DFT results

SnZr2HfO8 [I-4] by PBEsol → hole effective mass (harmonic mean over directions) 1.496 m_0
GaIn2ScO6 [R3], +2% biaxial strain in the (0001) plane, other dimensions held by LDA → hole effective mass (harmonic mean over directions) 1.688 m_0, E_strain 13.80 meV per atom, mean biaxial stress (tension positive) 9.178 GPa
HfGe2SiO8 [Pmmm], +1.5% uniaxial strain along [001] by PBEsol → hole effective mass (harmonic mean over directions) 1.821 m_0, E_strain 2.949 meV per atom, σ_uniaxial (tensile > 0) 6.722 GPa
scheelite-type silver(I) perrhenate, +3.6% biaxial strain in the (100) plane by PBEsol (remark: doubtful) → hole effective mass (harmonic mean over directions) 2.208 m_0